Compound, Symmetry, System, measured, Method, Remark, Result
PdSiW, I4mm, -, -, RPBE+SOC, -, N(E) within ~0.2 eV of EF 0.817 states/eV per atom; average band velocity magnitude at EF 3.142 10⁵ m/s
BeCOSi, I2₁2₁2₁, -, -, PBEsol, -, volume 9.1 Å³/atom
ordered AlSb₀.₆As₀.₄, I-4m2, -, -, PBE, doubtful: it includes the strain energy of another functional's geometry, E_form -0.27 eV/atom
ordered In₀.₅Sc₀.₅N, C2/m, -, -, PBE, -, volume 12.4 Å³/atom
YAgVO4, P4/nmm, -, -, PBE+U, -, lattice constant a 3.577 Å; c-axis length 15.71 Å
cubic lanthanum aluminum oxide, Pm-3m, at a pressure of 9 GPa, LaAlO3 (amorphous) at ambient pressure: band gap = 5.6 eV, LDA, -, calculated energy gap 3.55 eV
ordered CsBr₀.₅I₀.₅, P4/mmm, -, -, HSE06@PBE, -, calculated energy gap 4.55 eV
MoSe₄Sn, -, "isolated sheet, uniaxial strain of +0.8% in the sheet plane, transverse to the shortest primitive vector", -, PBE, -, lattice constant a 3.432 Å; unit-cell edge length b 6.742 Å; average nearest-neighbor distance 2.593 Å; out-of-plane distance between the outermost atoms 3.358 Å; minimum first-shell distance around Se 2.528 Å; largest Se–ligand distance in the first coordination shell 2.856 Å
As₂Ga₃Sb, P3m1, fixed In₃As₂Sb cell, -, PBEsol, doubtful, N(E) within ~0.2 eV of EF 0.070 states/eV per atom
Mo2Ru2CP3, P3m1, +2.25% biaxial strain in the (0001) plane, -, LAK, -, N(E) within ~0.2 eV of EF 0.555 states/eV per atom
lithium metatantalate (LiTaO₃), Pnma, -, -, GLLB-SC, -, electron band mass 1.33 m_e
CuAu-ordered InGaSb2, P-4m2, -, -, rSCAN, doubtful: it includes the strain energy of another functional's geometry, E_form -0.23 eV/atom
rubidium fluorosulfite (RbSO₂F), P2₁/m, "biaxial ε∥ = +2%, (001) plane", -, PBEsol, -, calculated energy gap 4.13 eV
SSeSn, P-3m1, fixed ZrSSe cell, -, PBE+D3(BJ), -, stiffness matrix element C33 42.45 GPa; stiffness matrix element C44 12.55 GPa; νH 0.267
Hf₂PbS₆Sr, Amm2, -, -, MACE-MPA-0 (machine-learned potential), -, E_form -1.41 eV/atom
GeSiO4, C2, at 4 GPa, -, vdW-DF-cx, -, electron band mass 0.74 m_e
cubic cesium lead tribromide, Pm-3m, [110] axis strained uniaxially by +1%, -, PBEsol, without LO-TO splitting, top zone-centre optical mode 94 cm⁻¹
Mg₄SbTl, R-3m, -, -, PBEsol, -, E_form -0.16 eV/atom
GeO₆Si₂, C222, -, -, HSE06@PBE, -, calculated smallest direct gap 6.453 eV
NiS₂Zn, C2/m, -, -, PW91, -, average band velocity magnitude at EF 2.467 10⁵ m/s
CoFe₃Pt₈, P2/m, -, -, r2SCAN, not the ground state; doubtful: it includes the strain energy of another functional's geometry, E_form -0.27 eV/atom
HfNbO₄, C2/m, -, -, PBE, -, isotropic shear modulus μ (Hill approximation) 51.60 GPa; VRH-averaged elastic modulus E 141.0 GPa; νH 0.366; longitudinal sound velocity vl (polycrystalline) 6.082 km s⁻¹; transverse elastic wave velocity in the polycrystal 2.794 km s⁻¹; Debye temperature from elastic wave velocities 388.5 K
L12 LaPd3, Pm-3m, -, -, PBE, doubtful, N(E) within ~0.2 eV of EF 0.252 states/eV per atom
BiNbO₆Pb₂, Amm2, "biaxial ε∥ = -1%, (010) plane", -, RPBE, doubtful: it relaxed to a cell whose proportions differ from the given one's by over 8%, electron band mass 0.51 m_e